{"formula": "low-density amorphous InGaZnO₄ (5.24 g/cm³)", "case": "O atom (bonded to 2 In and 1 Ga; 2.01 Å from the defect) at interstitial H (charge +1; as a hydroxyl; nearest metals Ga at 2.4 Å, Zn at 2.4 Å, In at 3.1 Å, Ga at 3.3 Å and Ga at 3.3 Å)", "xc": "HSE06 on r2SCAN geometries", "remark": "such values missed their lab check; a learned potential made the glass", "electric quadrupole coupling constant C_Q of the O-17 nucleus [MHz]": 4.41}
{"formula": "h-BN-like AlN with 12.5% B substitution on the cation sublattice, layers constrained to be planar", "case": "stress-free, one quasi-random Al42B6N48 cell", "xc": "r2SCAN+rVV10", "remark": "not checked against measurements", "energy above the wurtzite phase [meV per formula unit]": 291.9}
{"formula": "SiO₂(101) surface (α-cristobalite) bearing 4.9 OH/nm² as single silanols", "case": "reaction O-SiPh(OMe)2* + H2O + H2O → O-SiPh(OH)(OMe)* + MeOH + H2O (co-reactant's ligand exchange; following O-H* + SiPh(OMe)3 → O-SiPh(OMe)2* + MeOH; the grafted Si is bonded to one O of the surface), 1.63 nm² cell", "xc": "r2SCAN+rVV10", "zero-point correction to Ea from the adsorbed state [eV]": 0.01, "ΔZPE of the transition state relative to the separated reactants [eV]": 0.22, "zero-point correction to the co-adsorption energy of both molecules before reaction [eV]": 0.21, "zero-point vibrational energy (ZPVE) correction to the reaction energy between separated reactants and separated products [eV]": 0.05}
{"formula": "cubic InAs", "sg": "F4̄3m, cubic", "case": "four-layer hexagonal inclusion on (111), both faces together", "xc": "HSE06 on r2SCAN geometries", "remark": "the cell has little or no gap", "electron potential-energy step across the fault, towards the cation face [eV]": 0.053}